binary-encounter-Bethe (BEB) theory on Hartree-Fock orbitals with an ωB97M-V threshold gives gaseous BF(NH3) (name: amminefluoroboron) (remark: not checked against measurements) a total electron-impact ionization cross section at 70 eV of 5.87 Å², a total electron-impact ionization cross section at 100 eV of 5.85 Å², a total electron-impact ionization cross section at 200 eV of 4.84 Å², a total electron-impact ionization cross section at 500 eV of 2.95 Å² and a total electron-impact ionization cross section at 1000 eV of 1.82 Å².

binary-encounter-Bethe (BEB) theory on Hartree-Fock orbitals with an ωB97M-V threshold predicts that gaseous WCl5(AsH3) (name: (arsine)pentachlorotungsten) (remark: not checked against measurements; its ionization threshold is unsure; Hartree-Fock's electronic state may differ from DFT's) has a total electron-impact ionization cross section at 70 eV of 23.6 Å², a total electron-impact ionization cross section at 100 eV of 22.7 Å², a total electron-impact ionization cross section at 200 eV of 17.6 Å², a total electron-impact ionization cross section at 500 eV of 10.2 Å² and a total electron-impact ionization cross section at 1000 eV of 6.10 Å².

binary-encounter-Bethe (BEB) theory on Hartree-Fock orbitals with an ωB97M-V threshold gives gaseous tBuSH (name: tert-butanethiol) (remark: not checked against measurements) a total electron-impact ionization cross section at 70 eV of 14.5 Å², a total electron-impact ionization cross section at 100 eV of 14.0 Å², a total electron-impact ionization cross section at 200 eV of 10.9 Å², a total electron-impact ionization cross section at 500 eV of 6.30 Å² and a total electron-impact ionization cross section at 1000 eV of 3.79 Å².

binary-encounter-Bethe (BEB) theory on Hartree-Fock orbitals with an ωB97M-V threshold predicts that gaseous RuHF (name: fluorohydridoruthenium) (remark: not checked against measurements; Hartree-Fock's electronic state may differ from DFT's; a ground state's spin is unsure) has a total electron-impact ionization cross section at 70 eV of 5.84 Å², a total electron-impact ionization cross section at 100 eV of 5.93 Å², a total electron-impact ionization cross section at 200 eV of 5.10 Å², a total electron-impact ionization cross section at 500 eV of 3.22 Å² and a total electron-impact ionization cross section at 1000 eV of 2.02 Å².

binary-encounter-Bethe (BEB) theory on Hartree-Fock orbitals with an ωB97M-V threshold predicts that gaseous AlMe3(NCMe) (name: (acetonitrile)trimethylaluminium) (remark: not checked against measurements) has a total electron-impact ionization cross section at 70 eV of 19.1 Å², a total electron-impact ionization cross section at 100 eV of 18.3 Å², a total electron-impact ionization cross section at 200 eV of 14.2 Å², a total electron-impact ionization cross section at 500 eV of 8.20 Å² and a total electron-impact ionization cross section at 1000 eV of 4.94 Å².

binary-encounter-Bethe (BEB) theory on Hartree-Fock orbitals with an ωB97M-V threshold gives gaseous BCl2(NHtBu) (name: (tert-butylamino)dichloroborane) (remark: not checked against measurements) a total electron-impact ionization cross section at 70 eV of 19.7 Å², a total electron-impact ionization cross section at 100 eV of 19.3 Å², a total electron-impact ionization cross section at 200 eV of 15.3 Å², a total electron-impact ionization cross section at 500 eV of 8.95 Å² and a total electron-impact ionization cross section at 1000 eV of 5.41 Å².

binary-encounter-Bethe (BEB) theory on Hartree-Fock orbitals with an ωB97M-V threshold predicts that gaseous SiEt(OMe) (name: ethyl(methoxo)silicon) (remark: not checked against measurements) has a total electron-impact ionization cross section at 70 eV of 13.3 Å², a total electron-impact ionization cross section at 100 eV of 12.8 Å², a total electron-impact ionization cross section at 200 eV of 10.1 Å², a total electron-impact ionization cross section at 500 eV of 5.89 Å² and a total electron-impact ionization cross section at 1000 eV of 3.56 Å².

binary-encounter-Bethe (BEB) theory on Hartree-Fock orbitals with an ωB97M-V threshold gives gaseous GeMe3(OAc) (name: (acetato)trimethylgermane) (remark: not checked against measurements) a total electron-impact ionization cross section at 70 eV of 18.9 Å², a total electron-impact ionization cross section at 100 eV of 18.6 Å², a total electron-impact ionization cross section at 200 eV of 15.0 Å², a total electron-impact ionization cross section at 500 eV of 8.88 Å² and a total electron-impact ionization cross section at 1000 eV of 5.40 Å².

binary-encounter-Bethe (BEB) theory on Hartree-Fock orbitals with an ωB97M-V threshold predicts that gaseous SnMe3(SMe) (name: (methanethiolato)trimethyltin) (remark: not checked against measurements) has a total electron-impact ionization cross section at 70 eV of 19.6 Å², a total electron-impact ionization cross section at 100 eV of 18.6 Å², a total electron-impact ionization cross section at 200 eV of 14.2 Å², a total electron-impact ionization cross section at 500 eV of 8.08 Å² and a total electron-impact ionization cross section at 1000 eV of 4.83 Å².

binary-encounter-Bethe (BEB) theory on Hartree-Fock orbitals with an ωB97M-V threshold gives gaseous RhH2Cl (name: chlorodihydridorhodium) (remark: not checked against measurements; Hartree-Fock's electronic state may differ from DFT's; a species has a lower, rearranged form) a total electron-impact ionization cross section at 70 eV of 9.73 Å², a total electron-impact ionization cross section at 100 eV of 9.48 Å², a total electron-impact ionization cross section at 200 eV of 7.61 Å², a total electron-impact ionization cross section at 500 eV of 4.53 Å² and a total electron-impact ionization cross section at 1000 eV of 2.76 Å².

binary-encounter-Bethe (BEB) theory on Hartree-Fock orbitals with an ωB97M-V threshold predicts that gaseous GaH(OEt) (name: ethoxohydridogallium) (remark: not checked against measurements) has a total electron-impact ionization cross section at 70 eV of 10.2 Å², a total electron-impact ionization cross section at 100 eV of 10.1 Å², a total electron-impact ionization cross section at 200 eV of 8.26 Å², a total electron-impact ionization cross section at 500 eV of 5.10 Å² and a total electron-impact ionization cross section at 1000 eV of 3.19 Å².

binary-encounter-Bethe (BEB) theory on Hartree-Fock orbitals with an ωB97M-V threshold gives gaseous SiPhF2 (name: difluoro(phenyl)silicon) (remark: not checked against measurements) a total electron-impact ionization cross section at 70 eV of 15.8 Å², a total electron-impact ionization cross section at 100 eV of 15.8 Å², a total electron-impact ionization cross section at 200 eV of 13.0 Å², a total electron-impact ionization cross section at 500 eV of 7.85 Å² and a total electron-impact ionization cross section at 1000 eV of 4.82 Å².

binary-encounter-Bethe (BEB) theory on Hartree-Fock orbitals with an ωB97M-V threshold predicts that gaseous Ru(OMe)2 (name: dimethoxoruthenium) (remark: not checked against measurements; Hartree-Fock's electronic state may differ from DFT's) has a total electron-impact ionization cross section at 70 eV of 13.4 Å², a total electron-impact ionization cross section at 100 eV of 13.4 Å², a total electron-impact ionization cross section at 200 eV of 11.2 Å², a total electron-impact ionization cross section at 500 eV of 6.86 Å² and a total electron-impact ionization cross section at 1000 eV of 4.23 Å².

binary-encounter-Bethe (BEB) theory on Hartree-Fock orbitals with an ωB97M-V threshold predicts that gaseous LaOCl (name: chlorooxolanthanum) (remark: not checked against measurements; Hartree-Fock's electronic state may differ from DFT's) has a total electron-impact ionization cross section at 70 eV of 10.7 Å², a total electron-impact ionization cross section at 100 eV of 10.4 Å², a total electron-impact ionization cross section at 200 eV of 8.16 Å², a total electron-impact ionization cross section at 500 eV of 4.76 Å² and a total electron-impact ionization cross section at 1000 eV of 2.88 Å².

binary-encounter-Bethe (BEB) theory on Hartree-Fock orbitals with an ωB97M-V threshold predicts that gaseous InI (name: indium monoiodide) (remark: not checked against measurements) has a total electron-impact ionization cross section at 70 eV of 9.87 Å², a total electron-impact ionization cross section at 100 eV of 9.09 Å², a total electron-impact ionization cross section at 200 eV of 6.83 Å², a total electron-impact ionization cross section at 500 eV of 3.95 Å² and a total electron-impact ionization cross section at 1000 eV of 2.40 Å².

binary-encounter-Bethe (BEB) theory on Hartree-Fock orbitals with an ωB97M-V threshold predicts that gaseous CuCl(py) (name: chloro(pyridine)copper) (remark: not checked against measurements; its ionization threshold is unsure; Hartree-Fock's electronic state may differ from DFT's) has a total electron-impact ionization cross section at 70 eV of 17.4 Å², a total electron-impact ionization cross section at 100 eV of 17.4 Å², a total electron-impact ionization cross section at 200 eV of 14.7 Å², a total electron-impact ionization cross section at 500 eV of 9.19 Å² and a total electron-impact ionization cross section at 1000 eV of 5.76 Å².